crystal; symmetry; system; functional; Δr(Ar, nearest ideal Al site) [angstrom]
copper dialuminide; I4/mcm, no. 140; Ar on Al's site near Al on Cu's site; DFT-r2SCAN; 0.46